Simulation summary

Cd2V3O8 in C2/m was studied in PBE+U, where its largest local magnetic moment (spin contribution) equals 1.040 μ_B. AgFeMo2O8 in P2/c was studied in PBE+U, where its largest local magnetic moment (spin contribution) equals 4.300 μ_B. BaSr2V6O15 in C2 was studied in PBE+U, where its largest local magnetic moment (spin contribution) equals 1.010 μ_B. Within PBE+U, EuNi7In6 in Ibam is found to have a largest local magnetic moment (spin contribution) of 6.730 μ_B. orthorhombic Na3PtMnO4 in Cmcm, orthorhombic was studied in r2SCAN, where its largest local magnetic moment (spin contribution) equals 3.600 μ_B. Within r2SCAN, monoclinic K3CoNi2F9 in C2/m, monoclinic is found to have a largest local magnetic moment (spin contribution) of 2.740 μ_B. spinel Lu2MnS4 (+1% uniaxial strain parallel to [110]) was studied in PBEsol, where its largest local magnetic moment (spin contribution) equals 4.222 μ_B, its strain energy equals 0.469 meV atom⁻¹ and its σ_uniaxial (tensile > 0) equals 0.720 GPa. Within r2SCAN, cubic Ni3As4O6F6 in I-43m, cubic is found to have a largest local magnetic moment (spin contribution) of 1.750 μ_B. Y4FeGa12 in Im-3m was studied in PBE, where its largest local magnetic moment (spin contribution) equals 1.570 μ_B. monoclinic Co2NbOsO7 in Cc, monoclinic was studied in PBE+U, where its largest local magnetic moment (spin contribution) equals 2.670 μ_B. Rb3NaCo2F8 in P-3m1 was studied in r2SCAN, where its largest local magnetic moment (spin contribution) equals 2.690 μ_B. Within r2SCAN, trigonal Y3Cr5GeO14 in P3, trigonal is found to have a largest local magnetic moment (spin contribution) of 2.900 μ_B. Within r2SCAN, tetragonal SrCo2B2O6 in I-42m, tetragonal is found to have a largest local magnetic moment (spin contribution) of 2.660 μ_B. Within r2SCAN, tetragonal CuMnSb in I-4m2, tetragonal is found to have a largest local magnetic moment (spin contribution) of 4.200 μ_B. Experiment gives CuMnSb (cubic, F-43m) an ordered moment of 3.9 μB (for Mn, 4.2 K). Within r2SCAN, orthorhombic Na5VO4 in Pmmn, orthorhombic is found to have a largest local magnetic moment (spin contribution) of 1.760 μ_B. K2MnF4 in I4/mmm (+0.75% uniaxial strain along [110]) was studied in r2SCAN, where its largest local magnetic moment (spin contribution) equals 4.471 μ_B. As measured, unstrained K2MnF4 (K2NiF4 type, I4/mmm) has an ordered moment of 4.54 μB (single crystal, for Mn, 4.2 K, neutron scattering). rhombohedral NiTiCl6 in R3, rhombohedral ((0001) biaxial strain, ε = +3%) was studied in rev-vdW-DF2, where its largest local magnetic moment (spin contribution) equals 1.400 μ_B, its strain energy equals 6.163 meV atom⁻¹ and its mean in-plane stress (negative in compression) equals 1.772 GPa. tetragonal Sr2RuNbO6 in I4/m, tetragonal was studied in PBEsol, where its largest local magnetic moment (spin contribution) equals 0.744 μ_B. Within rev-vdW-DF2, tetragonal VTaO4 in P-4m2, tetragonal is found to have a largest local magnetic moment (spin contribution) of 1.831 μ_B. monoclinic LuTiSi2O7 in C2/c, monoclinic was studied in mBJ, where its largest local magnetic moment (spin contribution) equals 0.888 μ_B. A freestanding sheet of cobalt(II) bromide (CoBr2) was studied in PBE, where its largest local magnetic moment (spin contribution) equals 2.474 μ_B. monoclinic CdMnTe2 in Cm, monoclinic (-1.5% uniaxial strain parallel to [100]) was studied in HSE06, where its largest local magnetic moment (spin contribution) equals 4.420 μ_B. Within PBE, TaCo2As12 in C2/c is found to have a largest local magnetic moment (spin contribution) of 0.000 μ_B. Within PBE, orthorhombic Na3NiSb2 in Ibam, orthorhombic is found to have a largest local magnetic moment (spin contribution) of 0.000 μ_B.